Computed values

Q: What does transition-state theory on r²SCAN+rVV10 (no better than guessing on published processes) give for the initial uptake of tetrakis(dimethylamido)hafnium with no inhibitor on bare C54-TiSi2(001) surface relative to amorphous HfO2 (OH density 6.7 nm⁻²) (10 Pa precursor partial pressure) (remark: this method missed its lab check on sticking probabilities; first steps on ideal surfaces, not a film's selectivity; one patch of a glass that a learned potential made; the slab has a lower form; this approach missed its lab check on selectivity; uptake on TiSi2(001) may be too high)?
A: The orders of magnitude in uptake-rate ratio, TiSi2(001) over HfO2, at 150 °C is 0.0, the orders of magnitude in uptake-rate ratio, TiSi2(001) over HfO2, at 250 °C is 0.0 and the orders of magnitude in uptake-rate ratio, TiSi2(001) over HfO2, at 350 °C is 0.0.